Calculated properties

Compound & Space group & Theory & Result \\
\hline
CmCl$_3$ & #176 & DFT-HSE06 & maximum site-projected spin moment 6.782 μB \\
SnTi$_3$O$_8$ & #3 & GFN1-xTB (tight binding) & conduction-band effective mass 2.52 m₀ \\